With LDA, we obtain for Ga2InPSbAs (P1) a formation energy referenced to the Imm2 phases of InGa2PAs2 and InGa2PSb2 of 9.770 meV/atom.